Simulation summary

trigonal MoSe₃TeW (P3m1, trigonal), molybdenum-site indium (next to 6 Se), 16.7% In by r2SCAN+D3(BJ) -> computed energy of the lowest unoccupied state relative to the highest occupied state 0.000 eV
triclinic Ge₄SiSn (P1, triclinic), tin-site bismuth, 1 in 6 by PBEsol -> computed energy of the lowest unoccupied state relative to the highest occupied state 0.000 eV
In2Al2BAs5 (P1), neutral As-on-Al antisite (site 2 of 2), 30-atom cell by optB88-vdW -> computed energy of the lowest unoccupied state relative to the highest occupied state 0.186 eV
monoclinic Au₂P₃ (C2/m, monoclinic), phosphorus-site selenium (3-fold site), 1 in 18 by WC -> computed energy of the lowest unoccupied state relative to the highest occupied state 0.000 eV
triclinic CdSeTeZn (P1, triclinic), zinc-site copper (next to 1 Se and 3 Te), 1 in 6 by PBEsol -> computed energy of the lowest unoccupied state relative to the highest occupied state 0.000 eV
rhombohedral Ge₂SiSn (R3m, rhombohedral), tin-site bismuth, 14.3% Bi by PBE -> computed energy of the lowest unoccupied state relative to the highest occupied state 0.000 eV
orthorhombic AgTeTl (Pnma, orthorhombic), thallium-site cadmium, 25% Cd by mBJ -> computed energy of the lowest unoccupied state relative to the highest occupied state 0.000 eV
trigonal HfS₄Sn (P3̄m1, trigonal), neutral tin antisite on the hafnium site, 24-atom cell by PBE -> computed energy of the lowest unoccupied state relative to the highest occupied state 0.097 eV